DFT results

Q: What does ωB97X-D3(BJ) give for the gas-phase TS for protolytic formation of Si(CH3)3(OCH2CH3) from SiCl(CH3)3 and CH3CH2OH with release of HCl (singlet path)?
A: The bond-forming H···Cl distance is 2.02 Å and the BO_Mayer(H–Cl) of the forming bond is 0.15.

Q: What does ωB97X-D3(BJ) give for the reactant complex (RC) of the protolysis W(OH)3Cl2(g) + H2O(g) → W(OH)4Cl(g) + HCl(g) (doublet)?
A: The H-Cl internuclear distance for the bond formed in going from reactants to products is 2.87 Å and the Mayer bond order for the hydrogen–chlorine bond established in the course of the reaction is 0.00.